Calculated properties

ZrSnMoSe<sub>6</sub> (P-31c, No. 163) by HSE (remark: doubtful: it includes the strain energy of another functional's geometry) -> ZrSn<sub>2</sub>Se<sub>6</sub>–ZrMo<sub>2</sub>Se<sub>6</sub> mixing energy (P-31c endmembers as reference) 47.82 meV per atom